First-principles data

| Formula | System | Theory | Remark | Result |
|---|---|---|---|---|
| MeNH2 adsorbed on α-cristobalite SiO2(101) with 4.9 single silanols per nm² | adsorbed as the whole molecule, 0.61 per square nanometre | CCSD(T)-corrected RPA+rSE//r2SCAN+rVV10 | this method missed its lab check | adsorption energy E_ads (negative = exothermic) -0.79 eV |
| 1,3-dimethylimidazol-2-ylidene adsorbed on amorphous Si3N4 with 4.3 NH2 and 4.3 NH per nm² | adsorbed as the whole molecule, 0.86 per square nanometre | HSE06-D3//r2SCAN+rVV10 | not checked against measurements; one small patch, and a learned potential made the glass; the surface is metastable, as it has a lower form | adsorption energy E_ads (negative = exothermic) -0.97 eV |
| adsorbed C2H4 on hydroxylated alpha-Al2O3(0001), 15.3 bridging OH/nm² | adsorbed as the whole molecule, 0.73 per square nanometre | HSE06-D3//r2SCAN+rVV10 | not checked against measurements | adsorption energy E_ads (negative = exothermic) -0.36 eV |
| SO2 adsorbed on hydroxylated anatase TiO2(001), with 4.7 terminal OH per nm² | coverage 0.78 per nm², intact | RPBE-D3//r2SCAN+rVV10 | not checked against measurements; the real surface's reconstruction is left out | adsorption energy E_ads (negative = exothermic) -0.40 eV |
| GeCl4 on a Si(100)-(2×1) slab whose dimers each hold one OH and one H, with all OH on the same side of the row | adsorbed as the whole molecule, 0.85 per square nanometre | HSE06-D3//r2SCAN+rVV10 | not checked against measurements; the clean slab may have lower forms; at best metastable, as a reacted form is lower in r2SCAN+rVV10 | adsorption energy E_ads (negative = exothermic) -0.49 eV |
| SiH3(NiPr2)(ads) on Si0.5Ge0.5(100)-(2×1)-H, with two H per dimer, one on each atom | adsorbed as the whole molecule, 0.82 per square nanometre | RPBE-D3//r2SCAN+rVV10 | not checked against measurements; one random arrangement of the alloy | adsorption energy E_ads (negative = exothermic) -0.44 eV |
| AlMeCl2 adsorbed on bare Ru(0001) | adsorbed as the whole molecule, 0.99 per square nanometre | r2SCAN+rVV10 | this method missed its lab check; counts from the monomer, though the vapour can be largely dimers; at best metastable, as a reacted form is lower in r2SCAN+rVV10 | adsorption energy E_ads (negative = exothermic) -2.56 eV |
| atomic Cl adsorbed on amorphous HfO2 with 6.7 F per nm² | areal density of adsorbates: 0.84 nm⁻² | HSE06-D3//r2SCAN+rVV10 | not checked against measurements; one small patch, and a learned potential made the glass; the surface is metastable, as it has a lower form | adsorption energy E_ads (negative = exothermic) -1.20 eV; adsorption energy relative to ½ Cl2 0.11 eV |
| EtSH adsorbed on bare θ-TaN(0001), ending in Ta | adsorbed as the whole molecule, 1.12 per square nanometre | r2SCAN+rVV10 | this method missed its lab check; the surface is metastable, as it has a lower form; at best metastable, as a reacted form is lower in r2SCAN+rVV10 | adsorption energy E_ads (negative = exothermic) -2.46 eV |
| MeCHO adsorbed on hydroxylated monoclinic ZrO2(-111), with 4.5 bridging OH per nm² | coverage 0.75 per nm², intact | rev-vdW-DF2//r2SCAN+rVV10 | not checked against measurements; a bond of the surface opens | adsorption energy E_ads (negative = exothermic) -1.16 eV |
| C2H6 on the Al/Sc-terminated (111) surface of Al3Sc | - | RPBE//rev-vdW-DF2 | the same calculation in rev-vdW-DF2 missed its lab check | E_ads (negative if bound) 0.12 eV; reaction energy of formation from gaseous CH4 and gaseous H2 0.94 eV |
| aniline adsorbed on bare β-Ga2O3(010) | adsorbed as the whole molecule, 0.73 per square nanometre | rev-vdW-DF2//r2SCAN+rVV10 | the surface is metastable, as it has a lower form | adsorption energy E_ads (negative = exothermic) -1.99 eV |
| EtSH adsorbed on fluorinated bixbyite In2O3(111), with 3.4 bridging F per nm² | adsorbed as the whole molecule, 0.56 per square nanometre | rev-vdW-DF2//r2SCAN+rVV10 | not checked against measurements | adsorption energy E_ads (negative = exothermic) -1.04 eV |
| HfCp2Me2 adsorbed on bare β-Mo2N(001) | adsorbed as the whole molecule, 0.69 per square nanometre | vdW-DF2 | the same calculation in r2SCAN+rVV10 missed its lab check; partly dissociated, with a bond stretched by over 18%; the surface is metastable, as it has a lower form | adsorption energy E_ads (negative = exothermic) -0.35 eV |
| iPrOH adsorbed on bare Ti(0001) | adsorbed as the whole molecule, 0.84 per square nanometre | vdW-DF2 | the same calculation in r2SCAN+rVV10 missed its lab check; at best metastable, as a reacted form is lower in r2SCAN+rVV10 | adsorption energy E_ads (negative = exothermic) -0.99 eV |
| AlH3(N(CH3)3) adsorbed on Al/Ni-terminated NiAl(110) precovered with 2.4 acac per nm² | 1.64 nm² cell, acac: acetylacetonate | RPBE//rev-vdW-DF2 | the same calculation in rev-vdW-DF2 missed its lab check on clean surfaces | E_ads (negative if bound) 0.09 eV |
| SiH3CH3/Mo(110) | - | rev-vdW-DF2 | this method missed its lab check; some starts fell apart, so it may be short-lived | E_ads (negative if bound) -2.03 eV; reaction energy to form it from the gases CH4, SiH4 and H2 -1.78 eV |
| BF3 adsorbed on hydroxylated rutile SnO2(110), with 4.7 terminal OH and 4.7 bridging OH per nm² | adsorbed as the whole molecule, 0.78 per square nanometre | HSE06-D3//r2SCAN+rVV10 | not checked against measurements; depends on the slab's thickness; a bond of the surface opens | adsorption energy E_ads (negative = exothermic) -1.24 eV |
| CH3 adsorbed on I-precovered Ir(111) with 5.8 I atoms per nm² | cell cross-section 1.03 nm^2 | rev-vdW-DF2 | this method missed its lab check on clean surfaces | E_ads (negative if bound) -2.15 eV; E_ads − E_ads(clean surface), positive if weaker 0.07 eV |
| H2O on W(110) precovered with 0.5 ML O in threefold hollow sites, (2×1) cell | adsorbed as the whole molecule, 0.88 per square nanometre | r2SCAN+rVV10 | not checked against measurements | adsorption energy E_ads (negative = exothermic) -0.74 eV |
| TiCl4/freestanding 1L-MoS2 with V_S in the top S plane at a concentration of 1 per 16 sites of that plane | adsorbed as the whole molecule, 0.72 per square nanometre | r2SCAN+rVV10 | not checked against measurements | adsorption energy E_ads (negative = exothermic) -0.48 eV |
| SiH4 adsorbed at bare 4H-SiC (11-20) | adsorbed as the whole molecule, 0.93 per square nanometre | RPA@PBEsol//r2SCAN+rVV10 | not checked against measurements; at best metastable, as a reacted form is lower in r2SCAN+rVV10 | adsorption energy E_ads (negative = exothermic) -0.44 eV |
| SiHCl3* on Si-terminated t-MoSi2(112) | - | r2SCAN+rVV10//rev-vdW-DF2 | the same calculation in rev-vdW-DF2 missed its lab check | E_ads (negative if bound) -0.41 eV; reaction energy to form it from the gases HCl, SiH4 and H2 -2.95 eV |
| AlCl3 on the Al/Co-terminated (110) surface of CoAl | - | optB88-vdW//rev-vdW-DF2 | the same calculation in rev-vdW-DF2 missed its lab check; some starts fell apart, so it may be short-lived | E_ads (negative if bound) -1.96 eV; formation energy w.r.t. Al(s) + HCl(g) + H2(g) -5.24 eV |
| CH3CHCH2* on Si-terminated t-WSi2(112) | - | optB88-vdW//rev-vdW-DF2 | the same calculation in rev-vdW-DF2 missed its lab check | E_ads (negative if bound) -1.33 eV; reaction energy of formation from gaseous CH4 and gaseous H2 1.47 eV |
| atomic F adsorbed on bare NiSi(010), in the setting Pnma, whose b is the shortest axis | areal density of adsorbates: 0.89 nm⁻² | vdW-DF2 | not checked against measurements; the thin slab distorts; the surface is metastable, as it has a lower form | adsorption energy E_ads (negative = exothermic) -5.23 eV; adsorption energy relative to ½ F2 -4.32 eV |
| AlMe3 adsorbed on TiN(111), with a full layer of O in the places of the next N, and H on one O in three | adsorbed as the whole molecule, 1.08 per square nanometre | RPA@PBEsol//r2SCAN+rVV10 | not checked against measurements; an idealized termination; counts from the monomer, though the vapour can be largely dimers | adsorption energy E_ads (negative = exothermic) -1.43 eV |
| NH2 on an unpassivated Ge(100) wafer surface, p(2×2) with buckled dimers | adsorbed as the whole molecule, 0.78 per square nanometre | RPBE-D3//r2SCAN+rVV10 | the same calculation in r2SCAN+rVV10 missed its lab check | adsorption energy E_ads (negative = exothermic) -2.42 eV |
| adsorbed acacH (enol) on the bare Cu2O(111) surface | adsorbed as the whole molecule, 0.81 per square nanometre | rev-vdW-DF2//r2SCAN+rVV10 | - | adsorption energy E_ads (negative = exothermic) -1.25 eV |
| adsorbed atomic Cl on AlN(10-10) with all top Al sites NH2-terminated and all top N sites H-terminated (one per site) | areal density of adsorbates: 1.08 nm⁻² | r2SCAN+rVV10 | not checked against measurements | adsorption energy E_ads (negative = exothermic) -1.70 eV; adsorption energy relative to ½ Cl2 -0.39 eV |
| atomic chlorine adsorbate on unpassivated MgO(100) | areal density of adsorbates: 0.71 nm⁻² | r2SCAN+rVV10 | not checked against measurements | adsorption energy E_ads (negative = exothermic) -1.51 eV; adsorption energy relative to ½ Cl2 -0.20 eV |
| CH3 on acac-precovered Rh(111) (1.3 acac/nm²) | 1.57 nm² cell, acac: acetylacetonate | r2SCAN+rVV10//rev-vdW-DF2 | the same calculation in rev-vdW-DF2 missed its lab check on clean surfaces; the slab's lower magnetic state isn't used | E_ads (negative if bound) -2.05 eV |